| Formula | System | Method | Remark | Result |
|---|---|---|---|---|
| bare NiSi(010) slab cut from the Pnma cell with b as its shortest edge | reaction C4H9S* → C4H8 + SH* at a full inhibitor layer of butanethiol (bound by BuSH → C4H9S* + H*; 4.4 per nm²), supercell area of 1.13 nm² | optB88-vdW//r2SCAN+rVV10 | r2SCAN+rVV10 missed its lab check on layers' densities and losses; the slab has a lower form | activation barrier 1.37 eV; energy change of reaction, with the products still adsorbed 0.88 eV; ΔE$_{rxn}$ to the separated products 1.57 eV; desorption energy of the gaseous by-product 0.69 eV |
| Si(110), with one H on each top Si atom | reaction Si-H* + Hf(MeCp)2Me(OMe) → Si-Hf(MeCp)2(OMe)* + CH4 (Hf(MeCp)2Me(OMe) = methoxo(methyl)bis(methylcyclopentadienyl)hafnium), 1.25 nm² cell | optB88-vdW//r2SCAN+rVV10 | r2SCAN+rVV10 missed its lab check on barriers | activation energy from the adsorbed state 1.53 eV; transition-state energy relative to the separated reactants 0.71 eV |
| bare tetragonal W2N(001), of the β-Mo2N type | reaction Ru(tmm)(CO)3 → C7H5O3Ru* + H* (by C-H scission, on the surface's metal atoms; Ru(tmm)(CO)3 = tricarbonyl(trimethylenemethane)ruthenium), 1.46 nm² cell | rev-vdW-DF2//r2SCAN+rVV10 | r2SCAN+rVV10 missed its lab check on barriers; its electronic state is in doubt; the adsorbed molecule has a nearly broken bond; the slab has a lower form | activation energy from the adsorbed state 0.58 eV |
| clean molybdenum (110) surface | reaction C6H17N2Si* → CH2* + C5H15N2Si* at a full inhibitor layer of bis(dimethylamino)dimethylsilane (bound by SiMe2(NMe2)2 → SiC6H17N2* + ½ H2; 2.0 per nm²), supercell area of 1.54 nm² | rev-vdW-DF2//r2SCAN+rVV10 | r2SCAN+rVV10 missed its lab check on layers' densities and losses | activation barrier 0.20 eV |
| amorphous HfO$_{2}$ with 6.7 OH/nm² | reaction C4H11O3Si* + H* → C4H10 + H2O3Si* at a full inhibitor layer of butyltrihydroxysilane (bound by Si(nBu)(OH)3 + OH* → SiC4H11O3* + H2O; 4.2 per nm²), supercell area of 1.19 nm² | HSE06-D3(BJ)//r2SCAN+rVV10 | r2SCAN+rVV10 missed its lab check on layers' densities and losses; a higher saddle may lie on the way; one patch of a glass that a learned potential made; other bonds change too | activation barrier 3.12 eV |
| bare TiN(100) | reaction [C8H17O3P]H* + Ru(EtCp)2 → [C8H17O3P]Ru(EtCp)* + EtCpH (Ru(EtCp)2 = bis(ethylcyclopentadienyl)ruthenium) at a full inhibitor layer of octylphosphonic acid (bound by OctPO3H2 → PC8H18O3* + ½ H2; 5.0 per nm²), 1.78 nm² cell | r2SCAN+rVV10 | not checked against measurements; from a constrained structure, not a true saddle; its electronic state is in doubt | activation energy from the adsorbed state 8.33 eV |
| amorphous SiO$_{2}$ with 4.1 OH/nm² | reaction C2F3O2* + H2O → CF3COOH + OH* at a full inhibitor layer of CF3COOH (bound by CF3COOH + OH* → C2O2F3* + H2O; 3.4 per nm²), supercell area of 1.45 nm² | rev-vdW-DF2//r2SCAN+rVV10 | r2SCAN+rVV10 missed its lab check on layers' densities and losses; an unconfirmed saddle; one patch of a glass that a learned potential made; the slab has a lower form | activation energy from the adsorbed state 0.73 eV; transition-state energy relative to the separated reactants 0.18 eV |
| amorphous MoO3 with 4.1 OH per nm² (a model of molybdenum's native oxide), carrying the product of O-H* + Ru(EtCp)(dmpd) → O-Ru(EtCp)* + Hdmpd | reaction Ru(EtCp)* + H2 → RuH* + EtCpH, supercell area of 1.46 nm² | HSE06-D3(BJ)//r2SCAN+rVV10 | not checked against measurements; from a constrained structure, not a true saddle; one patch of a glass that a learned potential made; the precursor's own reaction is doubtful | activation energy from the adsorbed state 1.05 eV; transition-state energy relative to the separated reactants 0.92 eV |